- gaseous Pd(NH2)(hfac), name: amido(hexafluoroacetylacetonato)palladium: G0W0@ωB97X-D3(BJ)//ωB97X-D3(BJ) (remark: not checked against measurements) negative of the energy of occupied level 25 relative to vacuum, counted from the highest, degenerate levels grouped 23.9 eV, negative of the energy of occupied level 26 relative to vacuum, counted from the highest, degenerate levels grouped 24.8 eV, negative of the energy of occupied level 27 relative to vacuum, counted from the highest, degenerate levels grouped 25.8 eV, negative of the energy of occupied level 28 relative to vacuum, counted from the highest, degenerate levels grouped 26.3 eV, negative of the energy of occupied level 29 relative to vacuum, counted from the highest, degenerate levels grouped 33.0 eV, negative of the energy of occupied level 30 relative to vacuum, counted from the highest, degenerate levels grouped 38.4 eV